Calculations on Zr2GaSe3S (C2/m) with PBEsol yield a volume of 24.4 Å³/atom.
With HSE06, we obtain for a (100) film of Ag4Al3 (about 11 Å thick ({211} on the underlying cubic axes)) a calculated band gap of 0.00 eV.
With PET-OMat-S (machine-learned potential), we obtain for rhombohedral N2 Ta1 Y1 (R-3m) (remark: without LO-TO splitting) a top optical phonon of 502 cm-1.
With PBEsol+DMFT, we obtain for a neutral missing O atom (VO) in trigonal Mn1 O6 Pd2 (P-31m) (27-atom host supercell) a largest lasting moment of a d shell in the paramagnet of 2.996 μB and a largest instantaneous moment of a d shell of 3.206 μB.